Calculated properties

ωB97M-V/SMD//B3LYP-D4 with 12 explicit outer waters plus a DLPNO-CCSD(T) correction found without them predicts that [WO$_{2}$F$_{3}$(H$_{2}$O)]⁻ = [WO$_{2}$F$_{3}$(OH)]²⁻ + H⁺ (aqueous) (remark: the same calculation in ωB97M-V/SMD missed its lab check; the method's mean absolute error on like measurements is 1.9 log units) has a pKa value at 25 °C of 7.4.
ωB97M-V/C-PCM//B3LYP-D4 with no outer waters and a literature proton hydration energy predicts that the reaction [TeOF$_{5}$]⁻ + H$_{2}$O ⇌ [TeOF$_{5}$(OH)]²⁻ + H⁺ in aqueous solution (remark: the same calculation in ωB97M-V/SMD missed its lab check) has a pKa value at 25 °C of 16.4.
ωB97M-V/C-PCM//B3LYP-D4 with no outer waters and a literature proton hydration energy gives the acid dissociation [Hg(H$_{2}$O)$_{6}$]²⁺ ⇌ [Hg(OH)(H$_{2}$O)$_{2}$]⁺ + 3 H$_{2}$O + H⁺ in water (remark: the same calculation in ωB97M-V/SMD missed its lab check) a pKa value at 25 °C of 0.6.
LC-ωPBE-D3(BJ)/SMD//B3LYP-D4 with no outer waters and a literature proton hydration energy predicts that the aqueous equilibrium [MoO2(C6H4O2)(OH)(H2O)]⁻ ⇌ [MoO3(C6H4O2)]²⁻ + H2O + H⁺ (ligand, in any protonation state: catecholate) (remark: the same calculation in ωB97M-V/SMD missed its lab check; the method's mean absolute error on like measurements is 4.1 log units) has a pKa value at 25 °C of 9.3.
r2SCAN-D4/SMD//B3LYP-D4 with 12 explicit outer waters gives the aqueous protolysis reaction [Ru(C$_{3}$H$_{4}$N$_{2}$)(H$_{2}$O)$_{5}$]³⁺ ⇄ [Ru(C$_{3}$H$_{4}$N$_{2}$)(OH)(H$_{2}$O)$_{4}$]²⁺ + H⁺ (ligand, in any protonation state: imidazole) (remark: the same calculation in ωB97M-V/SMD missed its lab check; the method's mean absolute error on like measurements is 2.6 log units) a pKa value at 25 °C of -5.7.
ωB97M-V/SMD//B3LYP-D4 with 12 explicit outer waters gives the aqueous equilibrium [CrF3(H2O)3] ⇌ [CrF3(OH)(H2O)2]⁻ + H⁺ (remark: this method missed its lab check; the method's mean absolute error on like measurements is 1.6 log units) a pKa value at 25 °C of 6.0 and a standard molar Gibbs energy of reaction at 25 °C of 34.1 kJ mol⁻¹.
PBE0-D3(BJ)/SMD//B3LYP-D4 with 12 explicit outer waters gives [BF$_{2}$(OH)$_{2}$]⁻ = [BOF$_{2}$(OH)]²⁻ + H⁺ (aqueous) (remark: the same calculation in ωB97M-V/SMD missed its lab check; the method's mean absolute error on like measurements is 2.2 log units) a pKa value at 25 °C of 15.9.
LC-ωPBE-D3(BJ)/SMD//B3LYP-D4 with no outer waters and a literature proton hydration energy predicts that the aqueous equilibrium [Cu(C3H2O4)(H2O)2]⁻ ⇌ [Cu(C3H2O4)(OH)]²⁻ + H2O + H⁺ (ligand, in any protonation state: malonate) (remark: the same calculation in ωB97M-V/SMD missed its lab check; the method's mean absolute error on like measurements is 4.1 log units) has a pKa value at 25 °C of 10.5.